We ran transition-state theory on optB88-vdW//r²SCAN+rVV10 (no better than guessing on published processes) on the initial uptake of HfI4 with no inhibitor on amorphous WO3 with 4.1 OH per nm² (a model of tungsten's native oxide) versus amorphous SiO2 with 4.1 OH per nm² (precursor at 10 Pa) (remark: r2SCAN+rVV10 missed its lab check on sticking probabilities; first steps on ideal surfaces, not a film's selectivity; one patch of a glass that a learned potential made; the reference surface relaxed to a lower form; the slab has a lower form; this approach missed its lab check on selectivity) and found that its log₁₀(r(oxidised W)/r(SiO2)), T = 150 °C is 0.0, its log₁₀(r(oxidised W)/r(SiO2)), T = 250 °C is 0.0 and its log₁₀(r(oxidised W)/r(SiO2)), T = 350 °C is -0.1.